Mg2GeSe4 in I-42m was studied in LAK, where its computed electronic band gap equals 2.74 eV. As measured, Mg2GeSe4 (orthorhombic, Pnma) has a band gap of 2.02 eV (single crystal). Within r²SCAN, the neutral Mg vacancy (V_Mg) in Au9 Mg2 Zn1 in #123 (24-atom cell, from the pure elements) is found to have a ΔE_f of 1.74 eV. Within r²SCAN, the (101̄0) face of 2H delafossite silver aluminum oxide (5.0 Å film) is found to have an electron affinity χ of 3.66 eV. Cr1 N3 Ti2 in #12 was studied in GGA-PBEsol, where its D(E) averaged from about 0.4 eV below to about 0.4 eV above E_F equals 0.407 states/eV per atom, its spin polarisation near the Fermi level equals -21.81 % and its maximum site-projected spin moment equals 1.692 μ_B. The (001) face of Ni4 P2 Ti1 in #136 (3.5 Å film) was studied in r²SCAN, where its D(E) averaged from about 0.2 eV below to about 0.2 eV above E_F equals 0.969 states/eV per atom. Within optB88-vdW, a (110)-oriented slab of Ge1 Ni1 Ti1 (about 8 Å thick (on the ordered crystal's own axes)) is found to have an electron affinity χ of 3.90 eV. Within HISS, the (010) face of Ge1 In1 La2 in #38 (13.9 Å film) (remark: doubtful: it includes the strain energy of another functional's geometry) is found to have a specific surface energy of 1.12 J/m². Within DD-r2SCANH, a substitutional Si impurity at the Ge site (Si_Ge) in Ge1 Pd1 S3 in #12 (1 in 6) is found to have a computed maximum bandgap in the neighbourhood of the Fermi energy of 2.361 eV and a computed energy gap between occupied and unoccupied states of 2.361 eV. Mn1 Pd1 S2 in #166 was studied in GGA-PBEsol (remark: doubtful: it relaxed to a cell whose proportions differ from the given one's by over 8%; without LO-TO splitting), where its ω_max(Γ) equals 442 cm^-1. Within HSE, a neutral Ti vacancy in Ti3Ta2Ge3 in P63/mcm (32-atom cell, from the pure elements) (remark: doubtful: it includes the strain energy of another functional's geometry) is found to have a ΔE_f of 2.65 eV. A nanosheet of P2 S6 V1 in #146 (2 layers) was studied in rVV10, where its workfunction equals 5.89 eV. P1 Pd4 in #88 was studied in GGA-PBEsol, where its atomic volume equals 14.4 A^3/atom.